First-principles data

Calculations on Mg₂In₂I₃BrCl₂ (Fmmm, No. 69) with TPSSh (remark: doubtful: the cell and its end members may not have kept one structure) yield an enthalpy of mixing ΔH_mix from the P4/mmm end members MgInBr₂Cl and MgInI₂Cl of 5.578 meV per atom. Calculations on MgInIBrCl (Pmmm, No. 47) with MS2 (remark: doubtful: it includes the strain energy of another functional's geometry) yield an enthalpy of mixing ΔH_mix from the P4/mmm end members MgInBr₂Cl and MgInI₂Cl of 3.833 meV per atom.